Computed values

- SnGaZnCu4Mn (P4/mmm): DFT-PBEsol density 8.611 g/cm³, mean distance to the nearest neighbour 2.571 Å, lattice constant a 4.284 Å, lattice constant c 5.915 Å, mean distance from the Sn site to its 12 nearest neighbours 2.779 Å
- CuPtO3 (R-3): DFT (r2SCAN) density 9.489 g/cm³, mean distance to the nearest neighbour 1.988 Å, lattice constant a 5.226 Å, lattice constant c 13.61 Å, mean distance from the Cu site to its 6 nearest neighbours 2.133 Å
- VZr3S2Se6 (P3m1): rev-vdW-DF2 density 5.177 g/cm³, mean distance to the nearest neighbour 2.607 Å, lattice constant a 3.660 Å, lattice constant c 23.85 Å, mean distance from the Zr site to its 6 nearest neighbours 2.659 Å
- ZnCu2GeTe4 (Ama2): DFT (r2SCAN) density 5.918 g/cm³, mean distance to the nearest neighbour 2.577 Å, lattice constant a 8.521 Å, lattice constant b 8.526 Å, lattice constant c 11.98 Å; vs measured: ZnCu2GeTe4 (stannite, I-42m): density 6.067 g/cm³ (300 K, X-ray)
- TaGe2 (tantalum germanide) (C2/m): DFT (r2SCAN) density 10.15 g/cm³, mean distance to the nearest neighbour 2.666 Å, lattice constant a 9.720 Å, lattice constant b 2.907 Å, lattice constant c 8.389 Å, β of the conventional cell 115.7 °; vs measured: TaGe2 (CrSi2 type, P6222): density 11.392 g/cm³ (X-ray density)
- intermetallic Pt3PdFe4 (P4mm): DFT-PBEsol density 14.23 g/cm³, mean distance to the nearest neighbour 2.609 Å, lattice constant a 2.689 Å, lattice constant c 14.77 Å, mean distance from the Fe site to its 12 nearest neighbours 2.641 Å
- intermetallic Ca5PdCd4 (P4/mmm): DFT (r2SCAN) density 4.760 g/cm³, mean distance to the nearest neighbour 3.231 Å, lattice constant a 3.724 Å, lattice constant c 19.03 Å, mean distance from the Cd site to its first shell of neighbours 3.410 Å
- intermetallic Rh3Co (Pm-3m), uniaxial strain ∥ [110]: +1.5%: DFT-PBEsol density 11.75 g/cm³, mean distance to the nearest neighbour 2.630 Å, shortest distance from Rh to its first shell of neighbours 2.630 Å, longest distance from Rh to its first shell of neighbours 2.672 Å, mean transverse strain -0.375 %
- Er2CF2 (P-3m1): DFT-PBEsol density 8.934 g/cm³, mean distance to the nearest neighbour 2.360 Å, lattice constant a 3.589 Å, lattice constant c 6.408 Å, mean distance from the Er site to its 7 nearest neighbours 2.435 Å
- Hg2Sn2Se3Te (R3m): DFT-PBEsol density 6.822 g/cm³, mean distance to the nearest neighbour 2.774 Å, lattice constant a 4.816 Å, lattice constant c 36.46 Å, mean distance from the Sn site to its 4 nearest neighbours 2.773 Å
- intermetallic TiIr2 (I4_1/amd): DFT-PBEsol density 16.72 g/cm³, mean distance to the nearest neighbour 2.669 Å, lattice constant a 3.809 Å, lattice constant c 23.67 Å, mean distance from the Ir site to its 12 nearest neighbours 2.718 Å
- Ti2TaS4Se2 (P3m1): rev-vdW-DF2 density 5.069 g/cm³, mean distance to the nearest neighbour 2.498 Å, lattice constant a 3.372 Å, lattice constant c 18.72 Å, mean distance from the Ti site to its 6 nearest neighbours 2.452 Å